First-principles data

The (11-20) surface of CdHgSSe (space group P3m1) (8.5 Å film) was studied in HSE06, where its ionization potential (IP) equals 6.27 eV. Within LDA, the (110) Ge5Te6 surface (space group C2/m, no. 12) (5.8 Å film) (remark: doubtful: the cells may differ in a second way, such as a distortion that only some of them made, so their differences needn't come from the stated change) is found to have a density of states within about 0.2 eV of the Fermi energy of 0.465 states/eV per atom.